Simulation summary

[r2SCAN+rVV10] α-cristobalite SiO2(101) with 4.9 single silanols per nm², reaction Hf-O-H* + Ti(OMe)4 → Hf-O-Ti(OMe)3* + MeOH (next cycle's ligand exchange; following O-H* + HfCl4 → O-HfCl3* + HCl and then O-HfCl3* + H2O → O-HfCl2(OH)* + HCl and then O-HfCl2(OH)* + H2O → O-HfCl(OH)2* + HCl and then O-HfCl(OH)2* + H2O → O-Hf(OH)3* + HCl; the grafted Hf is bonded to one O and one OH of the surface), 1.63 nm² cell: q_B(reacting H, TS) = 0.63 e, q_B(reacting Ti, TS) = 2.27 e